First-principles data

Task: estimate the r2SCAN result for the (011) face of MnP-type molybdenum monoarsenide.
Answer: work function 4.83 eV

Q: What does HSE06+D3 give for GeSb4Se7 (space group P-3m1)?
A: The computed E_g^dir is 0.11 eV, the computed band gap with SOC is 0.00 eV, the calculated density is 6.23 g/cm^3 and the energy above the lowest-energy combination of other phases is 25 meV per atom.

Task: estimate the r2SCAN+rVV10, against HSE06's band edges result for a boron substitutional on silicon in SiSeS (space group P2₁/c, monoclinic).
Answer: depth of the defect's deepest level from the nearer band edge 1.02 eV and E_A − E_V of the dopant 1.02 eV

Task: estimate the r2SCAN result for Ce₃MgIr₈ (space group R3m, rhombohedral).
Answer: formation energy -0.70 eV atom⁻¹